Computed values

Compound & Method & Trap depth Et for the first electron [eV] & Vertical excitation energy of the first trapped electron to the conduction band edge [eV] & U value of the defect [eV] & Binding energy [eV] \\
\hline
complex of 3-fold coordinated O with neighboring Sn and Nb in HfO2 for Δμ(O) = −3 eV & VASP (PBEsol, Makov-Payne) & 1.10 & 1.76 & 0.292 & -0.00111 \\